DFT results

crystal & space group & case & method & remark & result \\
\hline
clean (110) facet of W & - & reaction [C2H3O2]* + HfCpCl3 → Cl* + [C2H3O2]Hf(C5H5)Cl2* (HfCpCl3 = trichloro(cyclopentadienyl)hafnium) at a full inhibitor layer of acetic acid (bound by AcOH → C2H3O2* + ½ H2; 7.4 per nm²), less one molecule per cell,, cell footprint 1.48 nm² & optB88-vdW//r2SCAN+rVV10 & not checked against measurements; an unconfirmed saddle & apparent activation energy relative to the separated reactants 1.80 eV; E$_{TS}$ − E$_{IS}$, with the adsorbed state as initial state (IS) 2.33 eV \\
InGaZnO4 & P2/m & Al on Ga's site next to a vacancy of Zn, Ga and Zn ordered in rows, charge -1, spin 1/2, about C1 symmetry, nucleus: Ga with 5 O at 1.87 to 2.15 Å, 1.9 Å from the atom with the most spin & r2SCAN on HSE06 geometries & this charge is never the stable one & C$_{Q}$(⁶⁹Ga) -9.87 MHz; net unpaired spin inside the atomic Voronoi polyhedron -0.009 electrons \\
clean TiN(100) & - & reaction Ru(tmm)(CO)3 → Ru(tmm)(CO)2* + CO* (Ru(tmm)(CO)3 = tricarbonyl(trimethylenemethane)ruthenium) at a full inhibitor layer of methanethiol (bound by MeSH → CH3S* + ½ H2; 6.2 per nm²), 1.78 nm² supercell, gas pressure 10 Pa & transition-state theory on optB88-vdW//r2SCAN+rVV10 & not checked against measurements; from a constrained structure, not a true saddle; with estimated vibrations & log10 k$_{fwd}$ (k$_{fwd}$ in s⁻¹, adsorbed reactant) at 250 °C -3.3 \\
defect complex V_O + 2 H near the heterointerface of an amorphous Al$_{2}$O$_{3}$ film on amorphous InGaZnO$_{4}$ & - & within non-crystalline Al$_{2}$O$_{3}$, 1.4 Å from interface no. 2 & r²SCAN & one site in one model; shallow levels aren't counted; the passivant doesn't stay bonded at the defect; includes a wider rearrangement of the stack & only stable charge state within the gap of amorphous InGaZnO$_{4}$ 4 e \\
amorphous ternary oxide containing indium and zinc in a mole ratio of 1 to 3 & - & Zn atom (bonded to 4 O; 3.09 Å from the defect) at an O vacancy holding one H (charge -1; as H on metal; the missing O was bonded to 1 In and 3 Zn; nearest metals In at 1.4 Å, Zn at 1.8 Å, Zn at 2.1 Å, Zn at 2.7 Å and Zn at 3.3 Å) & HSE06 on r2SCAN geometries & such values missed their lab check; a learned potential made the glass; it may ionize in a larger cell; metals trap two of the electrons, and in HSE06 such forms are almost never as stable as charge +1 & QCC C_Q for Zn-67 -27.1 MHz \\
amorphous In-Ga-Zn oxide (In:Ga:Zn = 2:1:1) & - & O atom (bonded to 2 In and 1 Ga; 3.57 Å from the defect) at an O vacancy (charge +2; the missing O was bonded to 2 In and 1 Zn; nearest metals In at 2.5 Å, In at 2.5 Å, Zn at 2.6 Å, Ga at 2.7 Å and Ga at 3.4 Å) & r²SCAN & not checked against measurements; a learned potential made the glass; without the cell's charged background, about 0.2 eV higher per unit of positive charge; with the core hole its sign may differ & O 1s XPS binding energy shift (initial-state approximation) referenced to the mean of all O sites in the defect-free film 0.08 eV; O 1s binding energy shift in the initial-state approximation, relative to the same atom without the defect -0.01 eV \\
gas-phase dissociative ionization e⁻ + SiHMe(OEt) → SiMe(OEt)⁺ + H + 2 e⁻ & - & - & PBE0-D3(BJ)//ωB97X-D3(BJ) & not checked against measurements & 0 K thermochemical threshold energy 9.99 eV \\
CH$_{3}$NH$_{2}$(ads) → CH$_{3}$NH(ads) + H(ads) on IrAl(110) with mixed Al/Ir termination & - & - & harmonic transition-state theory on optB88-vdW//rev-vdW-DF2 & the same calculation in rev-vdW-DF2 missed its lab check on barriers & log10 of the forward rate constant in s⁻¹ at 200 °C 5.3; log10 of the forward rate constant in s⁻¹ at 300 °C 6.7; log10 of the forward rate constant in s⁻¹ at 400 °C 7.7; log10 of the reverse rate constant in s⁻¹ at 300 °C, per site at unit coverages 4.0; log₁₀ of the surface reaction probability per collision from the gas phase at 300 °C -1.2 \\
Be-doped rock-salt MgO (4 Be replacing Mg in 16 formula units) & - & single quasirandom P1 structure, (111) thin film at a biaxial misfit strain of 0%, pseudocubic lattice parameters a ≤ b ≤ c & GGA-PBEsol & not checked against measurements; for one orientation of the dopants & a-axis lattice constant 4.163 angstrom; cell length b 4.168 angstrom; c 4.197 angstrom; cell volume divided by the number of formula units 18.19 Å³; max(abs(α − 90°), abs(β − 90°), abs(γ − 90°)) 1.4 deg \\
In dangling bond (back-bonded to two P and one O) near the Al$_{2}$O$_{3}$/In-terminated InP(001) interface & - & 0.4 Å into the InP from interface 2, the lower cation-terminated (001) face of InP against Al2O3, total charge 0, reaction: In• + H2O → In-OH + H & LC-ωPBE & one path at one site in one model; the released atom ends up bonded, not free; the products have a lower arrangement; not checked against measurements & backward barrier 0.54 eV \\
OH-terminated α-cristobalite SiO$_{2}$(101) bearing 4.9 single Si–OH groups per square nanometer & - & C atom (in C8H19MoN2; bonded to 3 H and C; one of 6 alike) of the adsorbed product of the step O-Mo(NtBu)2(NMe2)* → O-MoH(NtBu)2* + MeN=CH2 (earlier: Mo(NtBu)2(NMe2)2 binds at O-H and loses NMe2 as HNMe2), adsorbed at a surface density of 0.61 × 10¹⁴ per cm² & r2SCAN ΔSCF on r2SCAN+rVV10 geometries & not checked against measurements; the product may have lower forms & core-level C 1s binding-energy shift (relative to C bonded to 3 H and C in gaseous Mo(NtBu)2(NMe2)2) 0.12 eV; initial-state part of the C 1s shift (relative to C bonded to 3 H and C in gaseous Mo(NtBu)2(NMe2)2) 0.52 eV; final-state (screening) part of the C 1s shift (relative to C bonded to 3 H and C in gaseous Mo(NtBu)2(NMe2)2) -0.40 eV \\
third transition state in the aqueous cleavage of the Si-O bond of Si(OH)2F-OSiH3 (a cluster model of SiO2) by water (helped by H2PO4⁻) & - & 3 further explicit waters, etchant at 1 mol/L, associative path; at this point: Si-O breaks and H transfer & B3LYP-D4/C-PCM & - & Si–O(leaving group) distance 2.276 angstrom; imaginary frequency magnitude 145 cm^-1 \\